First-principles data

crystal  space group  system  method  remark  result
a-In-Zn-O (cation ratio In:Zn = 1:2)  -  O atom (bonded to 2 In and 2 Zn; 3.13 Å from the defect) at interstitial H (charge -1; as H on metal; nearest metals Zn at 1.6 Å, Zn at 1.7 Å, In at 2.8 Å, Zn at 2.8 Å and Zn at 3.3 Å)  HSE06 on r²SCAN geometries  such values missed their lab check; a learned potential made the glass; usually not the lowest form at this charge  ¹⁷O quadrupole coupling constant (C_Q) 2.60 MHz
zinc-blende AlP  F-43m  Ru on Al's site, charge +1, no free-carrier scattering  PBEsol (partly with r²SCAN force constants) + T-matrix and Boltzmann transport  the same calculation in r2SCAN missed its lab check on dopants that give free carriers; the defect's scattering is probably a little low  defect concentration for a 10% reduction in lattice thermal conductivity at 300 K 5.9e+18 per cm³; defect concentration for a 50% reduction in lattice thermal conductivity at 300 K 1e+20 per cm³
CH3CH(CH3)NCHCH3(ads) → CH3CH(CH3)NCCH3(ads) + H(ads) on Al/Cu-terminated η2-CuAl(001) in the b < c < a axis setting  -  -  r²SCAN+rVV10//rev-vdW-DF2  not checked against measurements  energy change of the surface reaction, each species adsorbed on its own 0.06 eV
In-Ga-Zn oxide (amorphous, 3:2:1 metal atomic ratio)  -  Ga atom (bonded to 4 O; 3.31 Å from the defect) at an O vacancy holding one H (charge +1; as H on metal; the missing O was bonded to 2 In, 1 Ga and 1 Zn; nearest metals Ga at 1.9 Å, Zn at 2.1 Å, In at 2.3 Å, In at 2.7 Å and In at 3.2 Å)  HSE06 on r²SCAN geometries  such values missed their lab check; a learned potential made the glass; the sign means little, as η is near 1  C_Q(⁷¹Ga) 19.5 MHz
amorphous InGaZnO4 quenched at 3 K/ps  -  In atom (bonded to 5 O at 2.10 to 2.25 Å), defect-free, melt-quenched sample 6  r²SCAN with semicore states  such values missed their lab check, which had only other elements; a learned potential made the glass  indium-115 quadrupolar coupling C_Q -250 MHz
surface reaction SiH3Cl_ad → SiH2Cl_ad + H_ad on Si-terminated TaSi2(10-12) in the presence of 9.2 coadsorbed Cl per nm²  -  surface cell area 1.53 nm²  RPBE//rev-vdW-DF2  the layer has a lower arrangement that the search missed; the barrier may be too high, as the path starts above the reactants' lowest state; the surface itself rearranges; counts from the reactant's rearranged layer; the top may be too high, as its layer is in a higher form than the reactant's; may include a further rebuilding of the surface; the layer is metastable; it binds differently on the clean surface  ΔEa,app (covered − clean), with gas-phase reference states 2.80 eV
cubic BN (F-43m) doped with C on 6.25% of the N sites (5.3×10²¹ cm⁻³)  -  periodic charge-neutral doping, pristine r2SCAN lattice constants, SOC not included  TASK on r²SCAN geometries  the same calculation in HSE06 missed its lab check  computed band gap change of the undoped host at the same hole concentration in a jellium background 0.115 eV; optical effective mass of the undoped host with the same number of holes in a jellium background 0.729 m0; unscreened ħω_p (undoped host, same hole concentration in jellium) 3.17 eV
homogeneous gas reaction in which Pt(CH3)2(CO) oxidatively adds HBr to afford PtH(CH3)2Br(CO)  -  -  ωB97M-V//ωB97X-D3(BJ)  -  Eckart κ(T) for the highest transition state at T = 100 °C 1; Eckart κ(T) for the highest transition state at T = 200 °C 1; Eckart κ(T) for the highest transition state at T = 300 °C 1; Eckart κ(T) for the highest transition state at T = 400 °C 1
pristine bixbyite-type In2O3(111)  -  Cl atom (in Cl3Hf; bonded to Hf, and to In of the surface; one of 2 alike) of reacted HfCl4 (split into Cl3Hf (on In and O) and Cl (on In)), adsorbed at an areal density of 0.56/nm²  HSE06 ΔSCF on r²SCAN+rVV10 geometries  its lab check passed, but had no case like this; other products may be lower  Cl 2p3/2 BE (vs. E_vac of the adsorbate-free surface, one-point calibration to experiment) 203.81 eV
TiN(111) slab capped by a complete O plane in place of the next N plane, with one O–H bond per three capping O atoms  -  N atom (in C11H24HfN3, which has no bond to the surface; bonded to 2 C and Hf; one of 2 alike) of reacted HfCp(NMe2)3 (turned into C11H24HfN3 (with H from the slab, with no bond to the surface)), adsorbed at an areal density of 0.62/nm²  PBEsol ΔSCF on r²SCAN+rVV10 geometries  its lab check passed, but had no case like this; an idealized termination; other products may be lower; the hole is probably overscreened in this small cell; a charge-transfer final state, so the main line may lie higher  N 1s binding energy (referenced to the Fermi level, calibrated to one measured line) 399.78 eV; N 1s BE shift from the substrate signal 2.34 eV
Ru48Al12O40 (amorphous)  -  generated by the melt-quench method, ionic motion neglected  r²SCAN + Kubo-Greenwood on PBEsol geometries  this method missed its lab check on glasses; the true value may be far higher, owing to localization; its elements have begun to separate, so it may depend on the cell's size; a learned potential made the glass  residual (temperature-independent) part of the resistivity 312 μΩ-cm
Ru(0001)-(2×2) with 0.25 ML of O in hcp sites  -  C atom (bonded to H and 2 C; one of 5 alike) of intact adsorbed aniline, adsorbed at an areal density of 0.99/nm²  r²SCAN ΔSCF on r²SCAN+rVV10 geometries  not checked against measurements  core-level C 1s binding-energy shift (relative to C bonded to H and 2 C in gaseous aniline, a mean over 5 such atoms, after adding the adsorbate-free surface's work function) -0.36 eV; initial-state part of the C 1s shift (relative to C bonded to H and 2 C in gaseous aniline, a mean over 5 such atoms, after adding the adsorbate-free surface's work function) 1.42 eV; final-state (screening) part of the C 1s shift (relative to C bonded to H and 2 C in gaseous aniline, a mean over 5 such atoms, after adding the adsorbate-free surface's work function) -1.78 eV
α-Al2O3 (0001) (hydroxylated, bridging OH: 15.3 nm⁻²)  -  Ru atom (in a molecule with no bond to the surface; bonded to 10 C) of intact adsorbed (benzene)(1,3-cyclohexadiene)ruthenium, adsorbed at an areal density of 0.73/nm²  HSE06 ΔSCF on r²SCAN+rVV10 geometries  its lab check passed, but had no case like this; its calibration, in a metal, may not carry over; less sure for a transition metal in a compound  Ru 3d5/2 BE (vs. E_vac of the adsorbate-free surface, one-point calibration to experiment) 284.33 eV
lone W adatom on stepped Cu(111) at the B step (triangular microfacet)  -  -  r²SCAN+rVV10  this method missed its lab check on barriers; the adatom is metastable, as it's lower once it enters or rearranges the surface; functionals disagree on its spin  diffusion barrier for hops on the terrace above the step 0.010 eV; ledge diffusion barrier, hopping at the foot of the step 0.276 eV; step-down diffusion barrier via the hopping mechanism, relative to the upper-edge site 0.723 eV; ES barrier for descent by hopping, E_saddle(step) − E_saddle(terrace) 0.695 eV; step-descent barrier by exchange, from the upper step edge 0.012 eV; excess energy of the exchange-descent transition state over the terrace-diffusion transition state -0.017 eV
TaN(100) (cubic, clean, distorted)  -  surface Ta atom (bonded to 5 N, and to 2 C of the adsorbate; 0.6 Å below the adsorbate-free surface's top heavy atom; one of 2 alike) beside intact adsorbed benzene, adsorbed at an areal density of 0.65/nm²  PBEsol ΔSCF on r²SCAN+rVV10 geometries  its lab check passed, but had no case like this; the thin slab distorts; the surface is metastable, as it has a lower form; the slab is probably too thin, so it may be 0.4 eV off; its calibration, in a metal, may not carry over  Ta 4f7/2 binding energy (referenced to the Fermi level, calibrated to one measured line) 23.75 eV
decomposition of SiH2I2* to SiH2I* + I* on the Co/Si termination of CoSi(100) in the presence of preadsorbed cobalt (20.5 atoms/nm²)  -  surface cell area 1.17 nm²  harmonic transition-state theory on r²SCAN+rVV10//rev-vdW-DF2  the same calculation in rev-vdW-DF2 missed its lab check on clean surfaces' barriers; the energy of spin polarization is rev-vdW-DF2's; an adsorbed state may be short-lived; the slab's lower magnetic state isn't used; further bonds break past the saddle  300 °C reverse rate constant per site at unit coverages, log10(k/s⁻¹) -14.6
InP (F-43m) at a substitutional Y doping level of 3.1×10²⁰ cm⁻³ (In-site dopant fraction x = 1.56%)  -  periodically arranged neutral impurities, cell dimensions from r2SCAN+rVV10 for the undoped crystal, no spin-orbit interaction  TASK on r²SCAN geometries  not checked against measurements  impurity scattering potential for electrons (rms matrix element times cell volume) at q = 0.93 Å⁻¹ and 0.88 eV from the conduction band edge 83 eV Å³
In-Ga-Zn oxide (amorphous, 1:2:1 metal atomic ratio)  -  Ga atom (bonded to 4 O; 3.69 Å from the defect) at an O vacancy (charge 0; the missing O was bonded to 1 In, 1 Ga and 1 Zn; nearest metals Ga at 1.7 Å, In at 1.8 Å, Zn at 1.9 Å, Ga at 3.7 Å and In at 4.0 Å)  r2SCAN  such values missed their lab check; a learned potential made the glass  C_Q(⁷¹Ga) 15.3 MHz; asymmetry parameter of the nuclear quadrupole interaction 0.60
the reaction cyclo[CH(SiI)CHCHCHCH]* → cyclo[CH(Si)CHCHCHCH]* + I* on Mo/Si-terminated tetragonal MoSi2(110)  -  -  RPBE//rev-vdW-DF2  not checked against measurements  energy change of the surface reaction, each species adsorbed on its own -0.18 eV
a-In-Zn-O (cation ratio In:Zn = 2:1)  -  O atom (bonded to 2 In and 2 Zn; to 3 In and 1 Zn without the defect; 1.64 Å from the defect) at an O vacancy (charge +2; the missing O was bonded to 1 In and 3 Zn; nearest metals Zn at 1.9 Å, Zn at 2.3 Å, Zn at 2.4 Å, In at 2.5 Å and In at 3.3 Å)  r2SCAN  not checked against measurements; a learned potential made the glass; without the cell's charged background, about 0.2 eV higher per unit of positive charge; with the core hole its sign may differ  initial-state O 1s core-level binding energy shift relative to the O average in the defect-free film 0.78 eV; initial-state chemical shift of the O 1s XPS binding energy from the same atom's defect-free value 0.55 eV
Be-doped polar orthorhombic Hf0.5Zr0.5O2 (Pca2₁) with Be on 3.12% of cation sites and charge-compensating vacancies on 1.56% of O sites  -  (001) film with εxx = εyy = -2% in the film plane, one Zr16Hf15BeO63 SQS supercell, homogeneous reversal via space group Pbcm, O atoms traversing the cation planes  HSE06 on r²SCAN+rVV10 geometries  not checked against measurements  ferroelectric switching barrier 144.6 meV per formula unit
interstitial O near the interface of amorphous HfO2 on amorphous InGaZn4O7  -  0.3 Å into the amorphous HfO2 from interface 2, bonded to 1 O at charge +2, bonded to 1 Hf + 1 In + 1 Zn at charge -2, Fermi level at the VBM of amorphous InGaZn4O7, against O2 molecules  HSE06  one site in one model; includes a wider rearrangement of the stack; not converged with the cell's size; its depth differs with its charge; not checked against measurements  defect formation energy E_f for q = +2 -1.51 eV
heavily La-doped ZnO (P6₃mc) at a doping level of 5.9×10²⁰ cm⁻³ (1.39% of Zn replaced)  -  periodic charge-neutral doping, pristine r2SCAN lattice constants, SOC not included  LAK on r²SCAN geometries  not checked against measurements  Fermi level relative to the conduction band minimum of the undoped host at the same electron concentration with a jellium background 0.836 eV
clean GaP(110)  -  reaction AsH2C(CH3)3(g) → AsHC(CH3)3* + H* (dissociative adsorption; AsHC(CH3)3 goes to the Ga atom and H to the P atom) at two bonded surface atoms (bare Ga and bare P), 1.25 nm² cell  r²SCAN+rVV10  -  ZPE contribution to Ea (from the adsorbed state) -0.10 eV; ZPE contribution to the barrier height measured from the separated reactants -0.08 eV; zero-point energy correction to the adsorption energy before reaction 0.02 eV; ΔZPE of reaction from the separated reactants to the product 0.02 eV
gas-phase dissociation Cu(acac)(NMe3)⁺ → Cu(acac)⁺ + NMe3  -  acac: acetylacetonato  ωB97M-V//ωB97X-D3(BJ)  not checked against measurements; the double hybrid and the other functionals disagree  reaction energy for dissociation at 0 K 2.65 eV
α-quartz silica  No. 154  iridium dopant on a silicon site, charge -2, spin 1/2, about C1 symmetry, nucleus: O with 1 Si at 1.58 Å and 1 Ir at 2.05 Å, part of the defect, 2.05 Å from the atom with the most spin  HSE06  -  principal component of A(¹⁷O) with the smallest absolute value 0.65 MHz; intermediate-magnitude principal value of the ¹⁷O hyperfine tensor 0.96 MHz; largest-magnitude principal value of the ¹⁷O hyperfine tensor 1.65 MHz; core correction A1c to the ¹⁷O Fermi-contact hyperfine coupling -0.82 MHz
substitutional Sc impurity at a lattice site 4.6 Å beneath the (111) surface of Pt  -  -  BEEF-vdW on rescaled rev-vdW-DF2 geometries  the same calculation in rev-vdW-DF2 missed its lab check on pure metals  ΔE_sub (Sc from Sc(s), Pt to Pt(s)) -4.20 eV
a-In-Zn-O (cation ratio In:Zn = 1:3)  -  O atom (bonded to 3 In and 1 Zn; to 2 In and 2 Zn without the defect; 3.17 Å from the defect) at an O vacancy (charge +2; the missing O was bonded to 3 In and 1 Zn; nearest metals In at 2.0 Å, Zn at 2.3 Å, In at 2.4 Å, In at 2.7 Å and In at 3.5 Å)  r2SCAN  not checked against measurements; a learned potential made the glass; includes a lasting rearrangement of the glass; without the cell's charged background, about 0.2 eV higher per unit of positive charge; with the core hole its sign may differ  initial-state O 1s core-level binding energy shift relative to the O average in the defect-free film 0.03 eV; initial-state chemical shift of the O 1s XPS binding energy from the same atom's defect-free value 0.07 eV
In-Ga-Zn oxide (amorphous, 2:3:1 metal atomic ratio)  -  In atom (neighbours O at 2.09, 2.16 and 2.17 Å; nearest metal Zn at 3.15 Å; 2.15 Å from the defect) with the most spin in its sphere at an O vacancy with one H 3.0 Å away (charge 0; as H on metal; the missing O was bonded to 2 Ga and 1 Zn; the metals nearest to the vacant site are Zn at 2.1 Å, In at 2.1 Å, In at 2.5 Å, Ga at 3.2 Å and Ga at 3.6 Å)  r2SCAN  a learned potential made the glass; this form is never the stable one in HSE06  s-orbital spin population in the atom's PAW sphere 0.183 electrons; on-site p spin magnetisation within the PAW radius 0.084 electrons; d component of the site-projected spin magnetisation (PAW sphere) -0.004 electrons
GaN(0001) at θ(F) = 0.75 ML with respect to top-layer Ga  -  reaction Ga(hfac)2* + F* + Hhfac(g) → Ga(hfac)3* + HF(g) at a top Ga atom (originally bonded to 3 N and 3 F), 1.40 nm² surface cell  HSE06-D3(BJ)//r²SCAN+rVV10  not checked against measurements; a state may be metastable; crowded by its periodic images; the polar slab has an unscreened field  ligand-uptake reaction energy -0.43 eV
wurtzite-phase Al0.67Sc0.33N(0001) layer between two platinum (111) contacts held at the same potential  -  8 cation planes thick, ordered alloy with zigzag chains of the rarer cation, fcc Pt strained to fit the film, abrupt single-domain model, with Ti in place of the metal of the electrode's first plane at its top interface, at the top electrode  RPBE on r²SCAN+rVV10 geometries  the same calculation in r2SCAN+rVV10 missed its lab check; an electrode reconstructed; includes any change in the interface's bonding  change in electron Schottky barrier height on polarization reversal (P away from minus toward the electrode) -0.22 eV
reaction intermediate along the gas-phase insertion pathway from MoBr4 and SiF2 to Mo(SiBrF2)Br3  -  triplet state, old and new bonds both present  ωB97M-V//ωB97X-D3(BJ)  not checked against measurements  ΔH(298 K) relative to separated reactants -58.9 kJ mol⁻¹